Calculated properties

Crystal & Space group & Case & Functional & Remark & Result \\
\hline
Pd4Pt2Ge3 & Amm2 & - & DFT-PBEsol & - & bulk modulus B 192 GPa \\
CaY8 & I4/mmm, tetragonal & neutral N interstitial defect, 27-atom cell & r2SCAN+D3(BJ) & - & DOS near EF (about ±0.4 eV) 1.502 states/eV per atom \\
MoTa6 & I4/mmm, tetragonal & (001) surface plane, 11.5 Å film & DFT-HSE06 & - & electron work function 3.83 eV \\
Co8Ga & I4/mmm, tetragonal & (001) surface plane, 7.0 Å film & DFT-PBEsol & - & calculated energy gap 0.00 eV \\
InMg2N4P & Pmn2_1, orthorhombic & - & PET-OMat-S (machine-learned potential) & - & ΔEf -0.73 eV per atom \\
AgCoCl3 & Cmc21 & sheet, 1 layer & HSE06+D3 & not the ground state & net spin moment 0.60 μB per atom \\
Ga7P2As2Sb3 & Cm & neutral Ga-on-As antisite (site 1 of 2), 42-atom cell, from the pure elements & r2SCAN+D4 & doubtful & defect formation energy 1.88 eV \\
IrN3Sr3 & P6_3/m, hexagonal & C-on-N substitution, 1 in 12 & TM & - & DOS near EF (about ±0.4 eV) 0.604 states/eV per atom \\
BW2 & I4/mcm, tetragonal & (101) surface plane, 5.4 Å film & DFT-PBEsol & - & DOS near EF (about ±0.2 eV) 0.721 states/eV per atom \\
CuIr4Ni3 & Fmm2, orthorhombic & - & PET-OMat-S (machine-learned potential) & - & V/N 13.0 A^3/atom \\
EuF3 & Pnma, orthorhombic & Ti-on-Eu substitution, 12.5% Ti & DFT-PBEsol & - & cell length a 6.322 Å; b 6.928 Å; c-axis lattice parameter 4.599 Å; avg. dopant–NN distance (9 neighbors) 2.150 Å; per-atom volume change ΔV/V0 0.299 % \\
IrPtTe6 & R-3, rhombohedral & (10-10) surface plane, 9.4 Å film & DFT-r2SCAN & - & average nearest-neighbor distance ⟨dNN⟩ 2.610 Å; distance between the top and bottom atomic planes of the slab 9.267 Å; smallest interatomic separation 2.472 Å \\